Calculated properties

Calculations on an unsupported 6-cation-layer (010) slab cleaved from ferroelectric o-ZrO2 (Pca21) (polar axis c, 2×1 cell, bare, doped with 1 Sr for Zr and 1 O vacancy per 54 Å² cell, dopants in the outermost cation layer) with LDA on r²SCAN+rVV10 geometries (remark: not checked against measurements) yield a solution energy (taking up rock-salt SrO and giving off monoclinic ZrO2) of -1.109 eV per Sr and a change on doping in the vacuum-level step (face near the dopants minus far face) of -1.31 eV.